Simulation summary

| crystal | symmetry | system | theory | remark | result |
|---|---|---|---|---|---|
| Pb₈S₃Se₅ | Pm | +1.6% isotropic strain within the (001) plane | LDA | - | calculated E_g (direct) 0.342 eV |
| Pb2ZrTiO6 | Pmm2 | -2.25% biaxial strain in the (100) plane | PBE | - | lattice parameter a 4.139 Å; b-axis length 5.646 Å; c 5.809 Å; density ρ 7.945 g/cc; average nearest-neighbor distance 2.059 Å; d_min(Pb–first shell) 2.380 Å |
| AgSbZr₂O₆ | P4/mmm | - | SevenNet-0 (machine-learned potential) | - | lowest ω_opt(Γ) (< 0 if imaginary) -266.4 1/cm |
| Pt2Ni2SiGe3 | Pm | -1.5% biaxial strain in the (001) plane | PBEsol | - | largest Ge–ligand distance in the first coordination shell 2.735 Å; lattice strain Δd/d_0 of the (001) planes 1.784 % |
| CaCuV₄O₁₂ | P1̄ | -1.5% isotropic strain within the (001) plane | PET-OMat-S (machine-learned potential) | - | E(ε) − E(0) 1.596 meV/atom; average in-plane stress (tensile positive) -1.177 GPa |
| LaZn₂ | P6/mmm | at a pressure of 4 GPa | PBE | - | DOS near E_F (about ±0.2 eV) 0.706 states/eV per atom; mean Fermi speed 4.587 10⁵ m/s |
| Cu₃SbTe₄ | Pm3̄m | - | PET-OMat-S (machine-learned potential) | - | bulk modulus B_0 65 GPa |
| SrCoCO2 | P4/mmm | - | revPBE | - | net magnetic moment μ 0.13 μB/atom |
| NaMgP | P6₃mc | +0.75% isotropic strain within the (0001) plane | LDA | - | lattice strain Δd/d_0 of the (0001) planes -0.250 % |
| TiVO₄ | P2₁/c | - | LAK | doubtful: it includes the strain energy of another functional's geometry | formation energy per atom -3.06 eV atom⁻¹ |
| Rb2Cr2Sb2O7 | C2/m | - | PBE+U | - | lattice parameter a 10.09 Å; b-axis length 6.279 Å; c 8.497 Å; lattice parameter β (conventional cell) 91.40 degrees |
| Te | Pm3̄m | - | revTPSS | doubtful | energy difference ΔE with respect to the C2/m phase 16.06 meV/atom |